[DFT (r2SCAN)] monoclinic Sc6BiAs3P2 (space group C2/m, #12): absorption of a small sphere in water (400 to 700 nm) = 12 μm²/μm³, absorption of a small sphere in water (700 to 1350 nm) = 4.5 μm²/μm³
[DFT (r2SCAN)] orthorhombic Ti5Rh6Cu (space group Immm, #71): absorption of a small sphere in water (400 to 700 nm) = 8.3 μm²/μm³, absorption of a small sphere in water (700 to 1350 nm) = 4.5 μm²/μm³
[DFT (r2SCAN)] tetragonal LaPdAuAl2 (space group P4/nmm, #129): absorption of a small sphere in water (400 to 700 nm) = 26 μm²/μm³, absorption of a small sphere in water (700 to 1350 nm) = 5.7 μm²/μm³
[DFT (r2SCAN)] monoclinic Au8Zn2Al (space group C2/m, #12): absorption of a small sphere in water (400 to 700 nm) = 21 μm²/μm³, absorption of a small sphere in water (700 to 1350 nm) = 2.7 μm²/μm³
[DFT (r2SCAN)] tetragonal CaPd2Al9 (space group I41/amd, #141): absorption of a small sphere in water (400 to 700 nm) = 11 μm²/μm³, absorption of a small sphere in water (700 to 1350 nm) = 2.7 μm²/μm³
[DFT (r2SCAN)] Ag5ZnSb (space group P4/mmm): absorption of a small sphere in water (400 to 700 nm) = 22 μm²/μm³, absorption of a small sphere in water (700 to 1350 nm) = 2.2 μm²/μm³
[DFT (r2SCAN)] cubic Ba2AlNpS6 (space group Fm-3m, #225): absorption of a small sphere in water (400 to 700 nm) = 11 μm²/μm³, absorption of a small sphere in water (700 to 1350 nm) = 5.6 μm²/μm³
[DFT (r2SCAN)] orthorhombic YPd6In5 (space group Cmmm, #65): absorption of a small sphere in water (400 to 700 nm) = 22 μm²/μm³, absorption of a small sphere in water (700 to 1350 nm) = 6.3 μm²/μm³